Calculated properties

We ran LDA on ordered W$_{0.5}$Mo$_{0.5}$N in P-3m1, #164 (remark: doubtful: the cells may differ in a second way, such as a distortion that only some of them made, so their differences needn't come from the stated change) and found that its V/N is 9.8 Å3/atom.
When SnGeSi4 in P3m1 (+1.5% uniaxial strain along [1-100], other dimensions held) is calculated with MACE-MPA-0 (machine-learned potential), the frequency of the lowest Γ-point optical mode (negative values denote imaginary frequencies) is 69.37 cm-1.
When ordered Na$_{0.5}$Li$_{0.5}$Te in P6$_3$/mmc, #194 is calculated with LDA, the V/N is 26.4 Å3/atom.
We ran r2SCAN+rVV10 on PtSiCSn in R3m, #160 and found that its frequency of the lowest Γ-point optical mode (negative values denote imaginary frequencies) is 96.10 cm-1.